We ran PET-OMat-S (machine-learned potential) on tetragonal SnGe$_{4}$Si (No. 119) and found that its elastic constant C$_{44}$ is 45.18 GPa, its Voigt-Reuss-Hill Poisson ratio ν$_{VRH}$ is 0.230, its theoretical Vickers hardness (H$_{v}$, empirical model) is 5.402 GPa, its polycrystalline longitudinal elastic wave velocity v$_{l}$ is 4.606 km s⁻¹, its aggregate shear-wave velocity V$_{S}$ is 2.727 km s⁻¹ and its elastic Debye temperature θ$_{D}$ is 306.9 K.
When $\mathrm{Si_{Ga}}$ (site 1 of 2) in monoclinic MnGa$_{2}$S$_{2}$Se$_{2}$ (No. 5) (1 in 10) is calculated with r²SCAN, the total spin moment m$_{s}$ of the cell is 24 Bohr magnetons and the max. atomic spin moment m$_{s}$ is 4.339 Bohr magnetons.
When a sheet of Te2Se (R3m) (4 layers) is calculated with r²SCAN+D4, the cleavage energy is 0.35 J m⁻².
We ran r²SCAN on the (1 0 0) facet of tetragonal Ti$_{2}$NbCN$_{2}$ (No. 107) (4.6 Å film) and found that its surface energy per unit area is 3.18 J m⁻².
We ran HSE on Ga substituting for B in NbPtB (Cmcm) (1 in 10) and found that its ΔE$_{sub}$ is 2.59 eV.
We ran HSE on $\mathrm{Cu_{Zn}}$ in orthorhombic Cd$_{2}$HgZnTe$_{4}$ (No. 38) (1 in 4) and found that its theoretical largest eigenvalue gap in the neighborhood of the Fermi level is 1.042 eV and its theoretical energy gap between occupied and unoccupied states is 0.000 eV.
When the (1 0 0) facet of tetragonal Ba$_{2}$Bi (No. 139) (10.4 Å film) is calculated with WC, the vacuum work function is 0.68 eV.
When the (0 1 0) facet of orthorhombic Ag$_{2}$SiSeTe$_{2}$ (No. 36) (3.7 Å film) is calculated with HISS (remark: doubtful: it includes the strain energy of another functional's geometry), the surface energy per unit area is 0.18 J m⁻².
When $\mathrm{v_{N}}^{0}$ (site 2 of 3) in monoclinic Mg$_{3}$MoN$_{4}$ (No. 12) (48-atom cell) is calculated with DD-r²SCANH, the theoretical energy gap between occupied and unoccupied states is 1.893 eV and the total spin moment m$_{s}$ of the cell is 1 Bohr magnetons.
When an atomically thin sheet of monoclinic MgSn$_{4}$ZnO$_{6}$ (No. 8) (2 layers) is calculated with r²SCAN+D3(BJ) (remark: doubtful), the m$_{h}$* (harmonic average over directions) is 1.448 m_0.
When the (001) surface of AgF3 (Pnma) (8.4 Å film) is calculated with WC, the mean density of states in a window of roughly ±0.2 eV centred on E$_{F}$ is 0.370 states/eV per atom.
We ran PBEsol+DMFT on a neutral Mn-on-Cu antisite in MnCuZn6 (P4/mmm) (32-atom cell) and found that its maximum PM-phase persistent d-shell moment is 2.870 Bohr magnetons and its instantaneous d-shell moment (maximum over sites) is 3.111 Bohr magnetons.
We ran r²SCAN on the (0 1 0) facet of orthorhombic In$_{2}$PAs (No. 26) (14.6 Å film) and found that its VBM depth below vacuum is 5.10 eV.
When the (10-10) surface of KRhTe2 (P-3m1) (17.7 Å film) is calculated with HSE, the theoretical E$_{g}$ is 0.75 eV.
We ran GGA-PBEsol on $\mathrm{N_{i}}^{0}$ in trigonal Hf$_{3}$CrAl$_{2}$C$_{2}$ (No. 156) (32-atom cell, from the pure elements) and found that its formation energy is -1.94 eV.
We ran vdW-DF2 on the (0001) surface of Fe7Co2 (P-3m1) (21.8 Å film) (remark: doubtful: it includes the strain energy of another functional's geometry) and found that its surface energy per unit area is 2.57 J m⁻².
We ran GGA-PBEsol on a (110) thin film of Sr$_{2}$CaMg$_{3}$ (about 9 Å thick (on the ordered crystal's own axes), with Na for the outermost Ca) and found that its vacuum work function is 2.88 eV.
We ran HSE on the (1 0 0) facet of tetragonal CaCu$_{2}$GeSe$_{4}$ (No. 121) (6.1 Å film) and found that its theoretical lowest direct bandgap is 1.907 eV.
We ran GGA-PBEsol on the (010) surface of Zr2Co2Al (Immm) (10.4 Å film) and found that its mean density of states in a window of roughly ±0.2 eV centred on E$_{F}$ is 0.857 states/eV per atom.
When the (11-20) surface of Zr3TiAs4 (P3m1) (7.5 Å film) is calculated with r²SCAN, the surface energy per unit area is 1.47 J m⁻².
We ran DFT-LDA on Cr substituting for Ti in TiAlN (I-4m2) (1 in 10) and found that its mean density of states in a window of roughly ±0.4 eV centred on E$_{F}$ is 0.576 states/eV per atom, its total spin moment m$_{s}$ of the cell is 0.000 Bohr magnetons and its max. atomic spin moment m$_{s}$ is 0.000 Bohr magnetons.
When the (1 0 0) facet of alpha-Sr$_{2}$VO$_{4}$ (No. 139) (9.4 Å film) is calculated with r²SCAN, the mean density of states in a window of roughly ±0.2 eV centred on E$_{F}$ is 0.148 states/eV per atom, the spin polarization near the Fermi level is 95.07 % and the max. atomic spin moment m$_{s}$ is 1.109 Bohr magnetons.
We ran HSE on the (1 0 0) facet of orthorhombic NiS$_{2}$ (No. 58) (13.6 Å film) and found that its vacuum work function is 5.26 eV.
We ran HSE on the (10$\bar{1}$0) facet of hexagonal ZrPtSi (No. 186) (10.9 Å film) (remark: doubtful: it includes the strain energy of another functional's geometry) and found that its surface energy per unit area is 2.11 J m⁻².